| crystal | space group | system | theory | remark | result |
|---|---|---|---|---|---|
| Ag3Cu4 | I4/mmm | Cd substituting for Ag (12-fold site), 1 in 15 | HSE06 | - | energy of substitution -0.3 eV |
| AgZn2AlS4 | I-42m | - | PET-OMat-S (machine-learned potential) | - | E_f -0.8 eV/atom |
| La4Zn3Bi8 | Fmm2 | - | PBEsol | - | theoretical energy of the lowest unoccupied state relative to the highest occupied state 0.000 eV |
| Pd3AgCu2 | P4/mmm | neutral Ag-on-Cu antisite, 24-atom cell, from the pure elements | optB86b-vdW | doubtful: it includes the strain energy of another functional's geometry | E_form 0.5 eV |